HSE06@PBE predicts that Al2O3 [R-3c] (on the lattice of Ga2O3) has a theoretical smallest direct gap of 5.828 eV. Experiment gives unstrained Al2O3 (sapphire, R-3c) a band gap of 9.0 eV.
DFT (PBEsol) predicts that CrMoN2 [Pmm2] (-1.5% biaxial strain in the (001) plane, other dimensions held) has a mean distance to the nearest neighbour of 2.052 Å, a shortest distance from N to its first shell of neighbours of 2.035 Å and a longest distance from N to its first shell of neighbours of 2.102 Å.
PBE+rVV10L predicts that MoSTe [P3m1] (biaxial ε$_{∥}$ = +0.5%, (0001) plane) has a density of states within about 0.4 eV of the Fermi level of 0.119 states/eV per atom.
PBEsol+D3(BJ) gives SiGeO$_{4}$ [I4$_{1}$md] (ε_[001] = +2%, uniaxial) an energy relative to the unstrained cell of 5.302 meV/atom and a uniaxial stress, positive in tension of 9.894 GPa.